## Ca2Cu4AlGe3 (P-4m2, no. 115)
r2SCAN results
interband ε2 (0.5 eV): 60
interband ε2 (0.75 eV): 32
interband ε2 (1 eV): 19
interband ε2 (1.25 eV): 15
interband ε2 (1.5 eV): 14
interband ε2 (2 eV): 11

## Ca3Si2N2 (P2_1/m, no. 11)
r2SCAN results
unscreened plasma energy of free electrons: 2.52 eV
least unscreened plasma energy over polarisations: 0.61 eV
lowest plasmon: 1.44 eV
width of clear window above plasmon: 0.00 eV
sunlight absorbed by an opaque piece: 69 %
daylight through a 10 nm film: 57 %